Computed values

1. minrecordite (CaZn(CO$_3$)$_2$), holes: r²SCAN+SOC Seebeck coefficient α for a doping density of 1e+18/cm³ at 600 K 816 μV K⁻¹, Seebeck coefficient α for a doping density of 1e+19/cm³ at 600 K 618 μV K⁻¹, Seebeck coefficient α for a doping density of 1e+20/cm³ at 600 K 420 μV K⁻¹, Seebeck coefficient α for a doping density of 1e+21/cm³ at 600 K 225 μV K⁻¹
2. thorium tritelluride (ThTe$_3$) [No. 11], conduction-band electrons: HSE06+SOC Seebeck coefficient α for a doping density of 1e+18/cm³ at 600 K -614 μV K⁻¹, Seebeck coefficient α for a doping density of 1e+19/cm³ at 600 K -419 μV K⁻¹, Seebeck coefficient α for a doping density of 1e+20/cm³ at 600 K -228 μV K⁻¹, Seebeck coefficient α for a doping density of 1e+21/cm³ at 600 K -80 μV K⁻¹
3. Sr$_2$Ca$_2$BiSbO [No. 107], holes: r²SCAN+SOC (remark: The undoped crystal's own electrons and holes change the coefficient by 10 μV/K or more up to 10¹⁸ per cm³ at 900 K, and the second set's often at heavier doping and lower temperature too. Those values hang on the gap, and on giving electrons and holes the same relaxation time. r2SCAN usually makes a gap too narrow. HSE06 gives these bands a gap of 0.90 eV) Seebeck coefficient α for a doping density of 1e+18/cm³ at 600 K 496 μV K⁻¹, Seebeck coefficient α for a doping density of 1e+19/cm³ at 600 K 302 μV K⁻¹, Seebeck coefficient α for a doping density of 1e+20/cm³ at 600 K 130 μV K⁻¹, Seebeck coefficient α for a doping density of 1e+21/cm³ at 600 K 34 μV K⁻¹
4. Zn(NH$_3$)$_2$Se$_4$ [No. 4], holes: r²SCAN+SOC (remark: The undoped crystal's own electrons and holes change the coefficient by 10 μV/K or more up to 10¹⁸ per cm³ at 900 K, and the second set's often at heavier doping and lower temperature too. Those values hang on the gap, and on giving electrons and holes the same relaxation time. r2SCAN usually makes a gap too narrow. HSE06 gives these bands a gap of 1.80 eV) Seebeck coefficient α for a doping density of 1e+18/cm³ at 600 K 714 μV K⁻¹, Seebeck coefficient α for a doping density of 1e+19/cm³ at 600 K 516 μV K⁻¹, Seebeck coefficient α for a doping density of 1e+20/cm³ at 600 K 320 μV K⁻¹, Seebeck coefficient α for a doping density of 1e+21/cm³ at 600 K 135 μV K⁻¹
5. CaSi$_7$N$_{10}$ [No. 7], holes: r²SCAN+SOC Seebeck coefficient α for a doping density of 1e+18/cm³ at 600 K 761 μV K⁻¹, Seebeck coefficient α for a doping density of 1e+19/cm³ at 600 K 562 μV K⁻¹, Seebeck coefficient α for a doping density of 1e+20/cm³ at 600 K 365 μV K⁻¹, Seebeck coefficient α for a doping density of 1e+21/cm³ at 600 K 172 μV K⁻¹
6. In$_2$SnTe [No. 122], conduction-band electrons: HSE06+SOC Seebeck coefficient α for a doping density of 1e+18/cm³ at 600 K -138 μV K⁻¹, Seebeck coefficient α for a doping density of 1e+19/cm³ at 600 K -64 μV K⁻¹
7. Na$_2$Cd$_3$(P$_2$O$_7$)$_2$ [No. 2], holes: HSE06+SOC (remark: The holes are so heavy that they may hop rather than move in bands, which the calculation assumes) Seebeck coefficient α for a doping density of 1e+18/cm³ at 600 K 778 μV K⁻¹, Seebeck coefficient α for a doping density of 1e+19/cm³ at 600 K 580 μV K⁻¹, Seebeck coefficient α for a doping density of 1e+20/cm³ at 600 K 382 μV K⁻¹, Seebeck coefficient α for a doping density of 1e+21/cm³ at 600 K 187 μV K⁻¹
8. LaTa3O9 [Pnma], holes: r²SCAN+SOC Seebeck coefficient α for a doping density of 1e+18/cm³ at 600 K 716 μV K⁻¹, Seebeck coefficient α for a doping density of 1e+19/cm³ at 600 K 518 μV K⁻¹, Seebeck coefficient α for a doping density of 1e+20/cm³ at 600 K 324 μV K⁻¹, Seebeck coefficient α for a doping density of 1e+21/cm³ at 600 K 148 μV K⁻¹
9. BaSnO$_2$ [No. 14], conduction-band electrons: HSE06+SOC Seebeck coefficient α for a doping density of 1e+18/cm³ at 600 K -553 μV K⁻¹, Seebeck coefficient α for a doping density of 1e+19/cm³ at 600 K -356 μV K⁻¹, Seebeck coefficient α for a doping density of 1e+20/cm³ at 600 K -176 μV K⁻¹, Seebeck coefficient α for a doping density of 1e+21/cm³ at 600 K -60 μV K⁻¹
10. Mg$_6$CdZnO$_8$ [No. 123], conduction-band electrons: r²SCAN+SOC Seebeck coefficient α for a doping density of 1e+18/cm³ at 600 K -428 μV K⁻¹, Seebeck coefficient α for a doping density of 1e+19/cm³ at 600 K -236 μV K⁻¹, Seebeck coefficient α for a doping density of 1e+20/cm³ at 600 K -82 μV K⁻¹
11. strontium metavanadate (SrV$_2$O$_6$) [No. 15], conduction-band electrons: r²SCAN+SOC Seebeck coefficient α for a doping density of 1e+18/cm³ at 600 K -806 μV K⁻¹, Seebeck coefficient α for a doping density of 1e+19/cm³ at 600 K -608 μV K⁻¹, Seebeck coefficient α for a doping density of 1e+20/cm³ at 600 K -410 μV K⁻¹, Seebeck coefficient α for a doping density of 1e+21/cm³ at 600 K -218 μV K⁻¹
12. GeAs$_2$Se$_4$ [No. 166], conduction-band electrons: r²SCAN+SOC (remark: The undoped crystal's own electrons and holes change the coefficient by 10 μV/K or more up to 10¹⁸ per cm³ at 600 K and up to 10¹⁹ at 900 K, and the second set's often at heavier doping and lower temperature too. Those values hang on the gap, and on giving electrons and holes the same relaxation time. r2SCAN usually makes a gap too narrow. HSE06 gives these bands a gap of 0.75 eV) Seebeck coefficient α for a doping density of 1e+18/cm³ at 600 K -454 μV K⁻¹, Seebeck coefficient α for a doping density of 1e+19/cm³ at 600 K -369 μV K⁻¹, Seebeck coefficient α for a doping density of 1e+20/cm³ at 600 K -194 μV K⁻¹, Seebeck coefficient α for a doping density of 1e+21/cm³ at 600 K -104 μV K⁻¹
13. Cu$_2$ZnIn$_2$S$_5$ [No. 8], holes: HSE06+SOC Seebeck coefficient α for a doping density of 1e+18/cm³ at 600 K 589 μV K⁻¹, Seebeck coefficient α for a doping density of 1e+19/cm³ at 600 K 391 μV K⁻¹, Seebeck coefficient α for a doping density of 1e+20/cm³ at 600 K 196 μV K⁻¹, Seebeck coefficient α for a doping density of 1e+21/cm³ at 600 K 71 μV K⁻¹
14. SrNbVO$_6$ [No. 143], conduction-band electrons: HSE06+SOC (remark: The electrons are so heavy that they may hop rather than move in bands, which the calculation assumes) Seebeck coefficient α for a doping density of 1e+18/cm³ at 600 K -854 μV K⁻¹, Seebeck coefficient α for a doping density of 1e+19/cm³ at 600 K -656 μV K⁻¹, Seebeck coefficient α for a doping density of 1e+20/cm³ at 600 K -457 μV K⁻¹, Seebeck coefficient α for a doping density of 1e+21/cm³ at 600 K -259 μV K⁻¹
15. BaCuScS3 [Cmcm], holes: HSE06+SOC Seebeck coefficient α for a doping density of 1e+18/cm³ at 600 K 599 μV K⁻¹, Seebeck coefficient α for a doping density of 1e+19/cm³ at 600 K 403 μV K⁻¹, Seebeck coefficient α for a doping density of 1e+20/cm³ at 600 K 225 μV K⁻¹, Seebeck coefficient α for a doping density of 1e+21/cm³ at 600 K 93 μV K⁻¹
16. CaPdSeO$_6$ [No. 149], conduction-band electrons: HSE06+SOC Seebeck coefficient α for a doping density of 1e+18/cm³ at 600 K -790 μV K⁻¹, Seebeck coefficient α for a doping density of 1e+19/cm³ at 600 K -592 μV K⁻¹, Seebeck coefficient α for a doping density of 1e+20/cm³ at 600 K -394 μV K⁻¹, Seebeck coefficient α for a doping density of 1e+21/cm³ at 600 K -201 μV K⁻¹